Formula & Space group & Case & Functional & Result \\
\hline
Al2Cu3Ni3 & P-4m2, no. 115 & - & DFT-r2SCAN & density of states within about 0.4 eV of the Fermi level 0.361 states/eV per atom \\
MoS4Zr & P-6m2, no. 187 & Nb_Mo, with 25% niobium & PBE+D3(BJ) & density of states within about 0.4 eV of the Fermi level 0.297 states/eV per atom \\
alpha-cobalt & P63/mmc, no. 194 & Ag_Co, doped with 6.25% silver and biaxially strained by -1.2% in the (0001) plane & DFT-PBEsol & density of states within about 0.4 eV of the Fermi level 0.990 states/eV per atom; spin polarisation near the Fermi level -50.96 %; net spin moment of the cell 23.45 μB; largest spin moment on one atom 1.583 μB \\
C4HfNb3 & R-3m, no. 166 & - & DFT-PBEsol & density of states within about 0.4 eV of the Fermi level 0.320 states/eV per atom \\